DFT results

Al1 Au2 Pd3 [Cmmm], point defect Zn<sub>Pd</sub> (13-fold site), 5.56% Zn by DFT-HSE06 => density of electronic states g(E) within roughly 0.4 eV on either side of the Fermi level 0.236 states/eV per atom
Bi2 Pd3 S2 [I2<sub>1</sub>3], neutral point defect Va<sub>Bi</sub>, 28-atom cell by DFT-r2SCAN => density of electronic states g(E) within roughly 0.4 eV on either side of the Fermi level 0.278 states/eV per atom
Mg3Co4Si4 [I-43m] by DFT-HSE06 => density of electronic states g(E) within roughly 0.4 eV on either side of the Fermi level 0.293 states/eV per atom
Ni1 Pd1 Pt5 Sn1 [Pmmm] by DFT-PBEsol (remark: doubtful: the average over energy may be far from the value at the Fermi level itself, and can even change the other way) => density of electronic states g(E) within roughly 0.4 eV on either side of the Fermi level 1.223 states/eV per atom
La2CuO4 [Cmce], Ba substituting for La, 1 in 8 by DFT-PBEsol => density of electronic states g(E) within roughly 0.4 eV on either side of the Fermi level 0.196 states/eV per atom
Ca2 Ga1 Pt4 Si3 [P-4m2], neutral point defect H<sub>i</sub>, 40-atom cell by DFT-HSE06 => density of electronic states g(E) within roughly 0.4 eV on either side of the Fermi level 0.383 states/eV per atom
BaCa2LaAg4 [R-3m], neutral Ca-on-La antisite, 32-atom cell by DFT-r2SCAN => density of electronic states g(E) within roughly 0.4 eV on either side of the Fermi level 0.681 states/eV per atom
Ag1 Pt5 Si1 [P4/mmm], point defect Al<sub>Si</sub>, 1 in 4 by optB88-vdW => density of electronic states g(E) within roughly 0.4 eV on either side of the Fermi level 0.742 states/eV per atom
Cr2 Mn3 V1 [P4/mmm] by DFT-PBEsol => density of electronic states g(E) within roughly 0.4 eV on either side of the Fermi level 1.344 states/eV per atom
Ca2 Ga1 Mg3 [R-3m] by DFT-HSE06 => density of electronic states g(E) within roughly 0.4 eV on either side of the Fermi level 0.512 states/eV per atom, G<sub>VRH</sub> 22.71 GPa, aggregate Young's modulus Y (VRH) 55.66 GPa, elastic constant C<sub>11</sub> 64.93 GPa, elastic constant C<sub>12</sub> 18.99 GPa, elastic constant C<sub>13</sub> 16.35 GPa
TaPt4Se7Te3 [P3m1] by BEEF-vdW => density of electronic states g(E) within roughly 0.4 eV on either side of the Fermi level 0.353 states/eV per atom
Br1 La5 Sb3 [P6<sub>3</sub>/mcm], neutral point defect H<sub>i</sub>, 36-atom cell by DFT-HSE06 => density of electronic states g(E) within roughly 0.4 eV on either side of the Fermi level 0.540 states/eV per atom
Zr3Ti3Sn2Si [P-62m], Sb substituting for Sn, 25% Sb by vdW-DF3-opt1 => density of electronic states g(E) within roughly 0.4 eV on either side of the Fermi level 0.591 states/eV per atom
Ag2 Ge1 S4 Sb1 [Pmn2<sub>1</sub>], point defect N<sub>S</sub> (site 2 of 3), 1 in 16 by DFT-HSE06 (remark: doubtful: the cells may differ in a second way, such as a distortion that only some of them made, so their differences needn't come from the stated change) => density of electronic states g(E) within roughly 0.4 eV on either side of the Fermi level 0.106 states/eV per atom
B1 La2 Pd6 Sn1 [C2/m], neutral point defect La<sub>i</sub>, 30-atom cell by DFT-PBEsol => density of electronic states g(E) within roughly 0.4 eV on either side of the Fermi level 0.429 states/eV per atom
Al6 Cu1 Pt3 [P3m1] by DFT (LDA) => density of electronic states g(E) within roughly 0.4 eV on either side of the Fermi level 0.186 states/eV per atom
γ2-Cr<sub>5</sub>Al<sub>8</sub>, point defect Ga<sub>Al</sub> (next to 9 Al and 3 Cr), 1 in 16 by optPBE-vdW => density of electronic states g(E) within roughly 0.4 eV on either side of the Fermi level 0.851 states/eV per atom, spin polarization P close to the Fermi level -1.32 %, net spin magnetic moment per cell 4.26 μ_B, largest single-site spin moment (m<sub>max</sub>) 0.845 μ_B
TaCrGaC [P-6m2] by r2SCAN+rVV10 => density of electronic states g(E) within roughly 0.4 eV on either side of the Fermi level 0.410 states/eV per atom, spin polarization P close to the Fermi level 27.36 %, largest single-site spin moment (m<sub>max</sub>) 1.911 μ_B
In1 Pd1 Ti2 [P4/mmm], neutral point defect C<sub>i</sub>, 32-atom cell by r2SCAN+SOC (remark: doubtful: the average over energy may be far from the value at the Fermi level itself, and can even change the other way) => density of electronic states g(E) within roughly 0.4 eV on either side of the Fermi level 1.027 states/eV per atom
YCu2Zn3 [P6/mmm], Au substituting for Cu, 1 in 12 by DFT-r2SCAN => density of electronic states g(E) within roughly 0.4 eV on either side of the Fermi level 0.433 states/eV per atom
ω-WB<sub>2</sub>, point defect Ir<sub>W</sub>, 1 in 16 by DFT-r2SCAN => density of electronic states g(E) within roughly 0.4 eV on either side of the Fermi level 0.260 states/eV per atom
Ga2 Hf1 Zr1 [Cc] by BEEF-vdW => density of electronic states g(E) within roughly 0.4 eV on either side of the Fermi level 0.594 states/eV per atom
Au4 In1 Mg1 Sc2 [R-3m], neutral point defect Va<sub>In</sub>, 32-atom cell by rev-vdW-DF2 => density of electronic states g(E) within roughly 0.4 eV on either side of the Fermi level 0.507 states/eV per atom
La7 Ni16 [Fmm2], point defect Co<sub>Ni</sub> (6-fold site), 1 in 32 by r2SCAN+rVV10 => density of electronic states g(E) within roughly 0.4 eV on either side of the Fermi level 0.647 states/eV per atom